At the r2SCAN level, the IrFeSrO$_6$ (11$\bar{2}$2) surface (space group P312, No. 149) shows a surface energy of 0.75 J/m².

According to r2SCAN, the Ni$_3$Ta$_2$Si (20$\bar{2}$1) surface (space group P6$_3$/mmc, No. 194) has a surface energy of 2.70 J/m².

At the r2SCAN+rVV10 level, the ZnAg$_2$Br$_2$Cl$_2$ (120) surface (space group Pmn2$_1$, No. 31) shows a surface energy of 0.26 J/m².

At the r2SCAN level, the ordered PbZr$_{0.5}$Ti$_{0.5}$O$_3$ (210) surface (space group Fm$\bar{3}$m, No. 225) shows a surface energy of 0.91 J/m².

According to r2SCAN+rVV10, the InZn$_2$AgS$_4$ (102) surface (space group I$\bar{4}$, No. 82) has a surface energy of 0.63 J/m².

According to r2SCAN, the Ga$_3$ZnPr (213) surface (space group I4mm, No. 107) has a surface energy of 1.01 J/m².

At the r2SCAN+rVV10 level, the SnIn$_2$Se (102) surface (space group I$\bar{4}$2d, No. 122) shows a surface energy of 0.54 J/m².

According to r2SCAN, the Co(C$_6$H$_6$O$_2$N$_4$S)$_2$(NO$_3$)$_2$ ($\bar{1}$11) surface (space group P$\bar{1}$, No. 2) (remark: perhaps lowered by a distortion) has a surface energy of 0.11 J/m².

According to r2SCAN+rVV10, the phosphorus pentaselenide (10$\bar{2}$) surface (space group P2$_1$/c, No. 14) has a surface energy of 0.18 J/m².

At the r2SCAN+rVV10 level, the ordered SnTe$_{0.5}$Se$_{0.5}$ (102) surface (space group Pm, No. 6) shows a surface energy of 0.34 J/m².

According to r2SCAN+rVV10, the CuYSrS$_3$ (001) surface (space group Pnma, No. 62) has a surface energy of 0.88 J/m².

At the r2SCAN level, the ZnHg$_2$Se$_3$ (132) surface (space group Imm2, No. 44) shows a surface energy of 0.25 J/m².